DFT results

1. Hf_Si defect near the orthorhombic Hf$_{0.5}$Zr$_{0.5}$O$_2$(100)/amorphous SiO$_2$ interface, a-SiO$_2$ side, 6.0 Å from interface 2, site with 4 O nearest neighbors: HISS (remark: one site in one model; shallow levels aren't counted) stable charge across the gap of orthorhombic Hf0.5Zr0.5O2 0.00 e